Calculated properties

Au5Cu4 (space group No. 139) / EAM (force field) (remark: doubtful: it relaxed to a cell whose proportions differ from the given one's by over 8%) / single-crystal elastic constant C44: 56.83 GPa / Poisson's ratio (Hill): 0.388 / polycrystalline P-wave velocity: 3.493 km s⁻¹ / polycrystalline transverse sound velocity: 1.496 km s⁻¹ / elastic-constant Debye temperature T_D: 204.9 K
BiCsLi4RbSb (space group No. 25) / r²SCAN / electron effective mass m*: 0.21 m0
Ba4Se8SiSn (space group No. 6) / MACE-MPA-0 (machine-learned potential) (remark: without LO-TO splitting) / highest Γ-point phonon frequency: 401 cm⁻¹
Cs2ZnCl2Br2 (space group I4/mmm) / WC / arithmetic mean of the Voigt and Reuss shear moduli: 6.92 GPa / modulus of elasticity (Hill average): 18.25 GPa / single-crystal elastic constant C11: 37.17 GPa / single-crystal elastic constant C12: 11.72 GPa / single-crystal elastic constant C13: 7.78 GPa